DFT results

At the transition-state theory on rev-vdW-DF2//r2SCAN+rVV10 (no better than guessing on published processes) level, the initial uptake of tricarbonyl(trimethylenemethane)ruthenium after the inhibitor N,N-dimethylaniline (100 Pa; a full layer wherever it stays) on bare Ru(0001) as against amorphous SiO2 with 4.1 × 10¹⁴ OH/cm² (gas-phase precursor at a pressure of 10 Pa) (remark: this method missed its lab check on sticking probabilities; first steps on ideal surfaces, not a film's selectivity; one patch of a glass that a learned potential made; the reference surface relaxed to a lower form; the slab has a lower form; this approach missed its lab check on selectivity; uptake on Ru(0001) is rough) shows a lg of the substrate-to-substrate uptake rate ratio, Ru(0001) divided by SiO2, T = 150 °C of -8.1.